Crystal & System & Theory & Remark & Bader charge on the reacting Zn atom in the transition state [e] & Bader charge on the reacting S atom in the transition state [e] & Bader charge on the reacting C atom in the transition state [e] & Bader charge on the reacting Cl atom in the transition state [e] \\
\hline
bare cubic zinc-blende ZnS(110) & etch step CCl4(g) → CCl3 (near the surface, with no covalent bond to it) + Cl (on 1 Zn), where the CCl3 is held as a cation (CCl4 breaking its C-Cl bond), periodic surface cell, 1.22 nm² in area & r2SCAN+rVV10 & the saddle may be that of another motion & 1.02 & -0.91 & 0.45 & -0.62 \\